First-principles data

compound & case & theory & remark & result \\
\hline
fluorinated monoclinic ZrO2(-111), with 18.0 F per nm² & ligand transfer F* + HCOOH → HCOO* + HF, which hands HCOO to a top Zr atom (originally bonded to 5 F and 3 O), 1.33 nm² cell & RPBE//r²SCAN+rVV10 & r2SCAN+rVV10 missed its lab check on barriers; the starting site has a lower form; the surface is metastable, as it has a lower form & energy barrier from the adsorbed state 1.06 eV; transition-state energy relative to the separated reactants 0.85 eV; activation energy of the reverse reaction, measured from the adsorbed products -0.01 eV \\
α-cristobalite SiO₂(101) with single silanols (one OH per surface Si) at 4.9 per nm² & reaction O-Co(acac)2* + H2O → O-Co(OH)(acac)* + Hacac (co-reactant's ligand exchange; following O-H* + Co(acac)3 → O-Co(acac)2* + Hacac; the grafted Co is bonded to one O and one OH of the surface), 1.63 nm² slab cell & rev-vdW-DF2//r²SCAN+rVV10 & r2SCAN+rVV10 missed its lab check on barriers; a lower path may exist; a spin crossing wasn't calculated; a structure isn't fully relaxed & transition-state energy relative to the separated reactants 0.14 eV \\
the reaction Al(C2H5)2(dmap)* → Al(C2H5)2* + dmap* on Al/Cu-terminated θ-CuAl2(101) & dmap: 1-dimethylamino-2-propoxide & optB88-vdW//rev-vdW-DF2 & the same calculation in rev-vdW-DF2 missed its lab check & energy barrier for the surface reaction from the adsorbed initial state 0.69 eV; transition-state energy referenced to the vapor-phase reactant -1.04 eV \\
elementary step Ir(cyclo[CCHCHCHCH])(COD)* → Ir(COD)* + cyclo[CCHCHCHCH]* over Ir(100) & cod: 1,5-cyclooctadiene & harmonic transition-state theory on RPBE//rev-vdW-DF2 & an adsorbate's ring lies on the surface, and has nearly left its metal; only an estimate, as no saddle converged & log10(kf/s⁻¹) at 200 °C 10.0; log10(kf/s⁻¹) at 300 °C 10.5; log10(kf/s⁻¹) at 400 °C 10.8 \\